formula  case  functional  remark  C_Q(⁷¹Ga) [MHz]  quadrupole asymmetry parameter η
amorphous InGaZnO4 with a low mass density of 5.24 g cm⁻³  Ga atom (with a share of the trapped electrons; neighbours O at 1.91, 1.92 and 1.92 Å; nearest metal Zn at 2.51 Å; 1.6 Å from the defect) at an O vacancy (charge 0; the missing O was bonded to 1 Ga and 3 Zn; nearest metals Ga at 1.6 Å, Zn at 1.7 Å, Zn at 2.5 Å, Zn at 2.6 Å and Zn at 3.7 Å)  HSE06 on r²SCAN geometries  such values missed their lab check; a learned potential made the glass  -26.2  0.56